Computed values

1. Sr3CaV2O9 in P-62c: r2SCAN magnetization M 0.00 μB/atom
2. sodium chromium tin oxide NaCrSnO4 in Imma, orthorhombic: r2SCAN magnetization M 0.00 μB/atom
3. sodium vanadium oxide NaVO2 in C2/m, monoclinic, using the NaCrO2 cell parameters: HSE06 magnetization M 0.00 μB/atom
4. ordered FeSn0.5Si0.5 in P-6m2, hexagonal: PBEsol magnetization M 0.55 μB/atom
5. zirconium chromium niobium nitride ZrCrNbN3 in Imm2, orthorhombic, at 16 GPa: PBEsol magnetization M 0.31 μB/atom
6. V3O5F in Pc: r2SCAN magnetization M 0.44 μB/atom
7. chromium niobium nitride CrNbN2 in P4/mmm, tetragonal, +1.6% [001] uniaxial strain: r2SCAN magnetization M 0.63 μB/atom
8. CrTiCN in P4/mmm: LDA magnetization M 0.00 μB/atom